First-principles data

| Compound | Symmetry | Theory | Remark | Result |
|---|---|---|---|---|
| trigonal KZnErH₆ | P3m1 | DFT-PBEsol | not the ground state | density 5.200 g/cm³; mean distance to the nearest neighbour 1.913 Å; lattice constant a 5.042 Å; mean distance from the Er site to its 3 nearest neighbours 2.281 Å |
| CaMgAsI | Pmm2 | DFT-PBE | - | volume 37.3 Å³ per atom |